Calculated properties

| compound | symmetry | method | calculated band gap [eV] |
|---|---|---|---|
| C6H15BrN3NaO3 | P31c | hybrid DFT (HSE06) | 5.84 |
| intermetallic La2ScAg2 | P4/mbm | DFT (r2SCAN) | 0.00 |
| Sr2RhPuO6 (strontium rhodium plutonium oxide) | P21/c | DFT (r2SCAN) | 0.59 |
| Cs2LiP (cesium lithium phosphide) | Cmcm | hybrid DFT (HSE06) | 1.78 |
| Ca2ScRhO6 (calcium scandium rhodium oxide) | P21/c | hybrid DFT (HSE06) | 0.49 |
| (NH4)3P3O6N3H3·H2O | P21 | hybrid DFT (HSE06) | 6.46 |
| intermetallic CaMgAg | P-62m | DFT (r2SCAN) | 0.00 |
| MgRuO4 | P2/c | hybrid DFT (HSE06) | 1.40 |